Simulation summary

formula, space group, method, atomic volume [Å³/atom]
CoAg₃, Pmm2, PET-OMat-S (machine-learned potential), 16